r²SCAN+rVV10 run on one tin atom on an unsupported 1T-HfSe₂ monolayer with two selenium vacancies, one on each side, at the closest possible distance, where it lands, in a periodic sheet of 46 atoms (remark: the spin state depends on the k-mesh) finished: E_HOMO vs. vacuum level on the side with the atom = -4.94 eV, LUMO energy relative to the vacuum level on the atom's side = -4.82 eV
HSE06+rVV10 on r²SCAN+rVV10 geometries run on single Cs atom on free-standing monolayer 1H-MoTe₂ with one Te of the top layer substituted by O, where it lands from above, in a periodic sheet of 63 atoms finished: E_HOMO vs. vacuum level on the side with the atom = -4.15 eV, LUMO energy relative to the vacuum level on the atom's side = -3.23 eV
r²SCAN+rVV10 run on single Zr atom on freestanding 1T-PtS₂ monolayer with one S vacancy in the top S layer, where it lands from above, in a periodic sheet of 47 atoms finished: E_HOMO vs. vacuum level on the side with the atom = -5.97 eV, LUMO energy relative to the vacuum level on the atom's side = -4.16 eV
HSE06+rVV10 on r²SCAN+rVV10 geometries run on one Hf atom on free-standing monolayer h-BN with a 21.8° tilt boundary of pentagons and heptagons, with N-N bonds, where it lands from above, in a periodic sheet of 96 atoms (remark: the cell has a second, opposite boundary) finished: E_HOMO vs. vacuum level on the side with the atom = -3.95 eV, LUMO energy relative to the vacuum level on the atom's side = -2.17 eV
HSE06+rVV10 on r²SCAN+rVV10 geometries run on Ti adatom on freestanding pristine 1H-WSe₂ monolayer, biaxially stretched by 4%, where it lands, in a periodic sheet of 81 atoms (remark: the spin state depends on the k-mesh) finished: E_HOMO vs. vacuum level on the side with the atom = -3.94 eV, LUMO energy relative to the vacuum level on the atom's side = -3.64 eV
HSE06+rVV10 on r²SCAN+rVV10 geometries run on single Nb atom on free-standing monolayer 1H-WS₂ with one S of the top layer substituted by O, where it lands from above, in a periodic sheet of 81 atoms finished: E_HOMO vs. vacuum level on the side with the atom = -4.38 eV, LUMO energy relative to the vacuum level on the atom's side = -3.70 eV
HSE06+rVV10 on r²SCAN+rVV10 geometries run on one Y atom on free-standing monolayer 1T-PtS2 with two S vacancies, one in each face and as close as they can be, where it lands, in a periodic sheet of 46 atoms finished: E_HOMO vs. vacuum level on the side with the atom = -5.61 eV, LUMO energy relative to the vacuum level on the atom's side = -4.65 eV
r²SCAN+rVV10 run on single Sr atom on free-standing monolayer 1H-WS₂ with a V_WS3 vacancy complex (one W and three neighbouring S, cut from the upper face), where it lands from above, in a periodic sheet of 77 atoms finished: E_HOMO vs. vacuum level on the side with the atom = -4.45 eV, LUMO energy relative to the vacuum level on the atom's side = -3.92 eV
r²SCAN+rVV10 run on isolated Ca atom on substrate-free 1H-MoSe₂ single layer with a through-thickness Se divacancy, one Se atom missing from each face at the same lateral site, where it lands, in a periodic sheet of 79 atoms finished: E_HOMO vs. vacuum level on the side with the atom = -4.47 eV, LUMO energy relative to the vacuum level on the atom's side = -3.76 eV
HSE06+rVV10 on r²SCAN+rVV10 geometries run on isolated Ti atom on suspended defect-free single-layer h-BN, strained 6% biaxially in tension, where it lands, in a periodic sheet of 72 atoms finished: E_HOMO vs. vacuum level on the side with the atom = -3.56 eV, LUMO energy relative to the vacuum level on the atom's side = -1.89 eV
r²SCAN+rVV10 run on free-standing h-BN monolayer with one B vacancy and one Li adatom, at 4% biaxial tensile strain, where it lands, in a periodic sheet of 71 atoms finished: E_HOMO vs. vacuum level on the side with the atom = -5.81 eV, LUMO energy relative to the vacuum level on the atom's side = -4.68 eV